First-principles data

compound, case, functional, remark, Bader effective charge of silicon in the ground state [e], "final-state partial charge on Si from Bader analysis, including the charge of the core hole [e]"
"dehydrated amorphous SiO2 with strained, exposed Si sites and 1.4 free OH/nm²", "surface Si atom (bonded to 4 O, and to N of the adsorbate; 1.5 Å below the adsorbate-free surface's top heavy atom) beside intact adsorbed trisilylamine, 0.69 nm⁻² coverage", r2SCAN on r2SCAN+rVV10 geometries, "one small patch, and a learned potential made the glass; the surface is metastable, as it has a lower form; at best metastable, as a reacted form is lower", 3.20, 3.25
"bare Si(100), with buckled dimers (p(2×2))", "surface Si atom (bonded to 3 Si, and to C and Al of the adsorbate; 0.4 Å below the adsorbate-free surface's top heavy atom) beside intact adsorbed AlHMe2, coverage 0.85 per nm²", r2SCAN on r2SCAN+rVV10 geometries, "at best metastable, as a reacted form is lower", 0.28, -0.65